DFT results

1. β-TaNO [P21/c], (110) surface, 7.0 Å film: HSE ionization energy 6.04 eV
2. (11-20) rhombohedral CoOsF₆ surface [R-3, no. 148], 10.4 Å film: r²SCAN ionization energy 6.74 eV
3. (001) perovskite GdVO₃ surface, 5.3 Å film: HSE (remark: not the ground state) ionization energy 4.28 eV
4. rhombohedral rubidium(I) oxide (Rb₂O) [R-3m, no. 166], (11-20) surface, 6.3 Å film: HSE (remark: doubtful: the cells may differ in a second way, such as a distortion that only some of them made, so their differences needn't come from the stated change) ionization energy 2.46 eV